Calculated properties

* monoclinic HfO2 in P21/c, H–H defect pair (H_i–H_i), charge +1, spin 1/2, about C1 symmetry, nucleus: Hf with 7 O at 2.03 to 2.28 Å, 3.55 Å from the atom with the most spin: hybrid DFT (HSE06) (remark: hardly checked against measurements for such a metal; this charge is never the stable one; the orbital term is left out, and may be large; the isotropic part lacks core polarization) principal ¹⁷⁷Hf hyperfine value (smallest in size) 11.2 MHz, principal ¹⁷⁷Hf hyperfine value (middle in size) 12.2 MHz, principal ¹⁷⁷Hf hyperfine value (largest in size) 12.4 MHz